Simulation summary

Formula; Symmetry; Case; Theory; Remark; Result
C2H9N4O4As; Cc; -; rVV10; -; volume 9 Å³/atom
CsKPdSe2; Imm2; -; MACE-MPA-0 (machine-learned potential); -; enthalpy of formation -0.9 eV/atom
C6H2Cl2N2O; P2_12_12_1; -; DFT (LDA); doubtful: it includes the strain energy of another functional's geometry; enthalpy of formation 0.0 eV/atom
C6H3Cl3; C2/c; at a pressure of 4 GPa; r2SCAN+D3(BJ); -; volume 12 Å³/atom